## a-In-Zn-O (cation ratio In:Zn = 1:1), O atom (neighbours Zn at 2.05 Å (which has 5 O), In at 2.11 Å (4 O), In at 2.28 Å (6 O), In at 2.32 Å (4 O); 2.62 Å from the defect) at an O vacancy holding two H (charge 0; as two H on metals; the missing O was bonded to 4 In; nearest metals In at 2.1 Å, In at 2.2 Å, In at 2.2 Å, In at 2.3 Å and Zn at 3.5 Å)
DFT-r2SCAN results
remark: such values missed their lab check; a learned potential made the glass
¹⁷O QCC (C_Q): 2.32 MHz
asymmetry parameter η of the electric field gradient tensor: 0.25

## a-InGaZnO4 (cooling rate 3 K/ps), O atom (bonded to 2 In, 1 Ga and 1 Zn at 2.12 to 2.19 Å), quenched sample no. 8, free of defects
DFT-r2SCAN results
remark: such values missed their lab check; a learned potential made the glass
¹⁷O QCC (C_Q): -2.05 MHz
asymmetry parameter η of the electric field gradient tensor: 0.86

## a-In-Zn-O (cation ratio In:Zn = 1:2), O atom (bonded to 3 In and 1 Zn; 3.08 Å from the defect) at an O vacancy (charge 0; the missing O was bonded to 2 In and 3 Zn; nearest metals Zn at 2.0 Å, In at 2.0 Å, Zn at 2.1 Å, In at 2.2 Å and Zn at 2.5 Å)
DFT-r2SCAN results
remark: such values missed their lab check; a learned potential made the glass; it may ionize in a larger cell; the sign means little, as η is near 1
¹⁷O QCC (C_Q): 2.94 MHz
asymmetry parameter η of the electric field gradient tensor: 1

## amorphous form of Ga2O3, O atom (bonded to 3 Ga; 3.95 Å from the defect) (the lower in coupling of 2 such) at an O vacancy holding one H (charge +1; as H on metal; the missing O was bonded to 4 Ga; nearest metals Ga at 1.8 Å, Ga at 2.1 Å, Ga at 2.2 Å, Ga at 2.3 Å and Ga at 3.4 Å)
LAK on r2SCAN geometries results
remark: such values missed their lab check; a learned potential made the glass
¹⁷O QCC (C_Q): 5.69 MHz

## amorphous 4:2:3 indium-gallium-zinc oxide, O atom (bonded to 4 In; 2.34 Å from the defect) at an O vacancy holding one H (charge -1; as H on metal; the missing O was bonded to 2 In and 1 Zn; nearest metals In at 1.7 Å, In at 2.1 Å, Zn at 2.1 Å, In at 3.4 Å and In at 3.5 Å)
HSE06 on r2SCAN geometries results
remark: such values missed their lab check; a learned potential made the glass; metals trap two of the electrons, and in HSE06 such forms are almost never as stable as charge +1
¹⁷O QCC (C_Q): -1.66 MHz

## a-In-Zn-O (cation ratio In:Zn = 1:5), O atom (bonded to 2 In and 2 Zn; 2.99 Å from the defect) at an O vacancy holding one H (charge -1; as H on metal; the missing O was bonded to 3 In; nearest metals In at 2.1 Å, In at 2.1 Å, In at 2.3 Å, In at 3.5 Å and Zn at 3.5 Å)
DFT-r2SCAN results
remark: such values missed their lab check; a learned potential made the glass; it may ionize in a larger cell; metals trap two of the electrons, and in HSE06 such forms are almost never as stable as charge +1
¹⁷O QCC (C_Q): 0.83 MHz
asymmetry parameter η of the electric field gradient tensor: 0.75

## amorphous In-Ga-Zn oxide (In:Ga:Zn = 3:2:1), O atom (neighbours Ga at 1.84 Å (which has 4 O), Zn at 2.14 Å (6 O), In at 2.27 Å (5 O), In at 2.31 Å (6 O); 3.29 Å from the defect) at an O vacancy (charge +2; the missing O was bonded to 2 In, 1 Ga and 1 Zn; nearest metals Zn at 2.5 Å, In at 2.8 Å, Ga at 2.8 Å, In at 3.3 Å and In at 3.5 Å)
HSE06 on r2SCAN geometries results
remark: such values missed their lab check; a learned potential made the glass; includes a lasting rearrangement of the glass
¹⁷O QCC (C_Q): 3.97 MHz
asymmetry parameter η of the electric field gradient tensor: 0.77

## amorphous In-Ga-Zn oxide (In:Ga:Zn = 2:1:3), O atom (bonded to 3 Zn; 3.22 Å from the defect) at an O vacancy (charge 0; the missing O was bonded to 1 In, 1 Ga and 2 Zn; nearest metals Zn at 1.7 Å, In at 1.7 Å, Ga at 2.0 Å, Zn at 2.4 Å and Zn at 3.5 Å)
LAK on r2SCAN geometries results
remark: such values missed their lab check; a learned potential made the glass; it may ionize in a larger cell; includes a lasting rearrangement of the glass
¹⁷O QCC (C_Q): 2.84 MHz

## amorphous 1:1:2 indium-gallium-zinc oxide, O atom (bonded to 2 In and 2 Zn; 3.36 Å from the defect) at an O vacancy (charge +2; the missing O was bonded to 1 Ga and 2 Zn; nearest metals Zn at 2.4 Å, Zn at 2.5 Å, Ga at 3.0 Å, Zn at 3.6 Å and Zn at 3.6 Å)
HSE06 on r2SCAN geometries results
remark: such values missed their lab check; a learned potential made the glass
¹⁷O QCC (C_Q): 2.20 MHz

## amorphous In-Ga-Zn oxide (In:Ga:Zn = 4:1:1), O atom (bonded to 3 In and 1 Zn at 2.14 to 2.19 Å) (the lower in coupling of 2 such), defect-free, quenched sample 2
r2SCAN with semicore states results
remark: such values missed their lab check; a learned potential made the glass
¹⁷O QCC (C_Q): 3.28 MHz

## amorphous 2:1:1 indium-gallium-zinc oxide, O atom (bonded to 2 In, 1 Ga and 1 Zn; 2.53 Å from the defect) at an O vacancy (charge +2; the missing O was bonded to 2 In and 2 Zn; nearest metals Zn at 1.8 Å, Zn at 2.1 Å, In at 2.3 Å, In at 2.7 Å and Ga at 3.3 Å)
LAK on r2SCAN geometries results
remark: such values missed their lab check; a learned potential made the glass; includes a lasting rearrangement of the glass
¹⁷O QCC (C_Q): -1.65 MHz

## amorphous 1:3:6 indium-gallium-zinc oxide, O atom (bonded to 4 Zn; 3.21 Å from the defect) at interstitial H (charge +1; as a hydroxyl; nearest metals Zn at 2.2 Å, Zn at 2.4 Å, Zn at 2.4 Å, Ga at 2.6 Å and Zn at 2.8 Å)
LAK on r2SCAN geometries results
remark: such values missed their lab check; a learned potential made the glass; includes a lasting rearrangement of the glass; the sign means little, as η is near 1
¹⁷O QCC (C_Q): 2.10 MHz

## amorphous 1:3:2 indium-gallium-zinc oxide, O atom (bonded to 2 Ga and 1 Zn; 3.27 Å from the defect) at an O vacancy (charge +2; the missing O was bonded to 1 In, 1 Ga and 1 Zn; nearest metals Zn at 1.7 Å, Ga at 2.0 Å, In at 2.3 Å, Ga at 2.6 Å and Ga at 2.8 Å)
DFT-r2SCAN results
remark: such values missed their lab check; a learned potential made the glass
¹⁷O QCC (C_Q): 4.66 MHz
asymmetry parameter η of the electric field gradient tensor: 0.86

## a-In-Ga-O (cation ratio In:Ga = 1:5), O atom (bonded to 2 Ga; to 3 Ga without the defect; 3.50 Å from the defect) at interstitial H (charge +1; as a hydroxyl; nearest metals Ga at 2.3 Å, Ga at 2.4 Å, Ga at 2.5 Å, Ga at 2.8 Å and Ga at 3.4 Å)
LAK on r2SCAN geometries results
remark: such values missed their lab check; a learned potential made the glass; includes a lasting rearrangement of the glass; the sign means little, as η is near 1
¹⁷O QCC (C_Q): 4.10 MHz

## amorphous Ga-Zn oxide (Ga:Zn = 2:1), O atom (bonded to 3 Ga; 3.22 Å from the defect) at an O vacancy (charge +2; the missing O was bonded to 2 Ga and 1 Zn; nearest metals Zn at 2.6 Å, Ga at 2.9 Å, Ga at 3.0 Å, Ga at 3.1 Å and Ga at 3.2 Å)
DFT-r2SCAN results
remark: such values missed their lab check; a learned potential made the glass
¹⁷O QCC (C_Q): 5.79 MHz
asymmetry parameter η of the electric field gradient tensor: 0.57

## amorphous 1:2:1 indium-gallium-zinc oxide, O atom (bonded to 1 In, 2 Ga and 1 Zn at 1.85 to 2.44 Å), quenched sample no. 2, free of defects
r2SCAN with semicore states results
remark: such values missed their lab check; a learned potential made the glass
¹⁷O QCC (C_Q): -3.32 MHz

## a-Ga-Zn-O (cation ratio Ga:Zn = 1:1), O atom (neighbours Ga at 1.93 Å (which has 4 O), Ga at 1.97 Å (5 O), Zn at 2.04 Å (5 O), Zn at 2.04 Å (4 O); 2.94 Å from the defect) at an O vacancy holding one H (charge +1; as H on metal; the missing O was bonded to 2 Ga and 2 Zn; nearest metals Zn at 1.8 Å, Zn at 2.0 Å, Ga at 2.5 Å, Zn at 3.0 Å and Ga at 3.0 Å)
DFT-r2SCAN results
remark: such values missed their lab check; a learned potential made the glass
¹⁷O QCC (C_Q): -2.93 MHz
asymmetry parameter η of the electric field gradient tensor: 0.77

## amorphous 3:1:1 indium-gallium-zinc oxide, O atom (bonded to 1 In and 3 Zn; 3.84 Å from the defect) at interstitial H (charge -1; as a hydroxyl; nearest metals Zn at 2.3 Å, Zn at 2.4 Å, Ga at 2.5 Å, Ga at 2.6 Å and In at 2.6 Å)
LAK on r2SCAN geometries results
remark: such values missed their lab check; a learned potential made the glass; it may ionize in a larger cell; metals trap two of the electrons, and in HSE06 such forms are almost never as stable as charge +1
¹⁷O QCC (C_Q): 3.13 MHz

## a-In-Ga-O (cation ratio In:Ga = 1:2), O atom (bonded to 1 In and 2 Ga; 2.84 Å from the defect) at an O vacancy holding two H (charge 0; as two H on metals; the missing O was bonded to 4 Ga; nearest metals Ga at 1.6 Å, Ga at 2.1 Å, Ga at 2.3 Å, Ga at 2.3 Å and Ga at 3.2 Å)
LAK on r2SCAN geometries results
remark: such values missed their lab check; a learned potential made the glass
¹⁷O QCC (C_Q): 5.04 MHz

## amorphous In-Ga-Zn oxide (In:Ga:Zn = 2:1:2), O atom (bonded to 1 In, 1 Ga and 1 Zn; 3.54 Å from the defect) at interstitial H (charge -1; as a hydroxyl; nearest metals Zn at 2.6 Å, In at 2.7 Å, In at 2.7 Å, Zn at 2.9 Å and In at 2.9 Å)
LAK on r2SCAN geometries results
remark: such values missed their lab check; a learned potential made the glass; it may ionize in a larger cell; metals trap two of the electrons, and in HSE06 such forms are almost never as stable as charge +1
¹⁷O QCC (C_Q): 3.90 MHz

## amorphous In-Ga-Zn oxide (In:Ga:Zn = 5:1:3), O atom (bonded to 2 In and 1 Ga; 3.35 Å from the defect) at interstitial H (charge -1; as a hydroxyl; nearest metals Zn at 2.4 Å, Ga at 2.5 Å, In at 2.6 Å, In at 2.7 Å and In at 2.8 Å)
HSE06 on r2SCAN geometries results
remark: such values missed their lab check; a learned potential made the glass; metals trap two of the electrons, and in HSE06 such forms are almost never as stable as charge +1
¹⁷O QCC (C_Q): 5.25 MHz

## amorphous 5:1:6 indium-gallium-zinc oxide, O atom (bonded to 3 In; to 2 In and 2 Zn without the defect; 3.49 Å from the defect) at interstitial H (charge -1; as a hydroxyl; nearest metals Zn at 2.3 Å, Zn at 2.3 Å, Zn at 2.5 Å, In at 2.6 Å and Ga at 2.7 Å)
LAK on r2SCAN geometries results
remark: such values missed their lab check; a learned potential made the glass; it may ionize in a larger cell; metals trap two of the electrons, and in HSE06 such forms are almost never as stable as charge +1; includes a lasting rearrangement of the glass
¹⁷O QCC (C_Q): 3.72 MHz

## amorphous In-Ga-Zn oxide (In:Ga:Zn = 1:4:1), O atom (bonded to 2 Ga and 1 Zn; 3.02 Å from the defect) at an O vacancy (charge 0; the missing O was bonded to 3 Ga; nearest metals Ga at 1.6 Å, Ga at 1.7 Å, Ga at 2.4 Å, Ga at 2.8 Å and Ga at 3.2 Å)
HSE06 on r2SCAN geometries results
remark: such values missed their lab check; a learned potential made the glass
¹⁷O QCC (C_Q): 5.44 MHz

## a-In-Ga-O (cation ratio In:Ga = 2:1), O atom (bonded to 3 In and 1 Ga at 1.94 to 2.42 Å), quenched sample no. 2, free of defects
DFT-r2SCAN results
remark: such values missed their lab check; a learned potential made the glass
¹⁷O QCC (C_Q): -1.28 MHz
asymmetry parameter η of the electric field gradient tensor: 0.25